At the HSE06-D3(BJ)//r2SCAN+rVV10 level, the reaction Ga (adatom) + Sb (top layer) → Ga (top layer) + Sb (adatom) (incorporation of an adatom) on clean Si(001)-2×1, with its top layer of Sb (slab area 2.36 nm² per cell) (remark: not checked against measurements) shows an incorporation energy (negative if favourable) of 0.16 eV.
According to r2SCAN+rVV10, the reaction Be (adatom) + Al (top layer) → Be (top layer) + Al (adatom) (incorporation of an adatom) on clean AlN(10-10) (1.23 nm² cell) (remark: not checked against measurements) has a ΔE of incorporation (negative = energetically favorable) of -0.52 eV.
At the r2SCAN+rVV10 level, the reaction S (adatom) + Ge (top layer) → S (top layer) + Ge (adatom) (incorporation of an adatom) on clean Si(001)-2×1, with its top layer of Ge (slab area 2.36 nm² per cell) (remark: not checked against measurements) shows an incorporation energy (negative if favourable) of -0.41 eV.
According to rev-vdW-DF2//r2SCAN+rVV10, the reaction In (adatom) + Ge (top layer) → In (top layer) + Ge (adatom) (incorporation of an adatom) on clean Si(001)-2x1, Ge top layer (periodic surface cell, 2.36 nm²) (remark: not checked against measurements) has a ΔE of incorporation (negative = energetically favorable) of 0.58 eV.
According to rev-vdW-DF2//r2SCAN+rVV10, the reaction Al (adatom) + Ga (top layer) → Al (top layer) + Ga (adatom) (incorporation of an adatom) on clean (11-20) surface of GaN (periodic surface cell, 1.14 nm²) (remark: not checked against measurements; includes a rearrangement of the surface) has a ΔE of incorporation (negative = energetically favorable) of -1.73 eV.
At the r2SCAN+rVV10 level, the reaction Sc (adatom) + Al (top layer) → Sc (top layer) + Al (adatom) (incorporation of an adatom) on clean (10-10) surface of AlN (periodic surface cell, 1.23 nm²) (remark: not checked against measurements) shows a ΔE of incorporation (negative = energetically favorable) of -0.46 eV.
At the RPBE//r2SCAN+rVV10 level, the reaction Al (adatom) + Ga (top layer) → Al (top layer) + Ga (adatom) (incorporation of an adatom) on clean (110) surface of GaAs (periodic surface cell, 1.35 nm²) (remark: not checked against measurements; includes a rearrangement of the surface) shows a ΔE of incorporation (negative = energetically favorable) of -0.64 eV.
At the rev-vdW-DF2//r2SCAN+rVV10 level, the reaction Mg (adatom) + In (top layer) → Mg (top layer) + In (adatom) (incorporation of an adatom) on clean (10-10) surface of InN (periodic surface cell, 1.61 nm²) (remark: not checked against measurements) shows a ΔE of incorporation (negative = energetically favorable) of -1.19 eV.